Calculated properties

With PBEsol, we obtain for Co₂NiRu₃ (11-20) (#156) (6.6 Å slab) a work function of 4.57 eV. Calculations on a Sn dopant on a Ga site in GaPt₆Y (#123) (1 out of 4) with r²SCAN yield a density of states within about 0.4 eV of the Fermi level of 0.561 states/eV per atom. Calculations on the (10-10) surface of Ti3Co2Cu (P-3m1) (10.9 Å film) with EAM (force field) yield a surface energy of 1.91 J/m2. With r²SCAN, we obtain for CoRu₃ (10-10) (#194) (9.1 Å slab) (remark: doubtful) a work function of 4.81 eV.